We ran LDA on Ru2Co3Ag [P4/mmm] and found that its largest spin moment on one atom is 0.000 μB.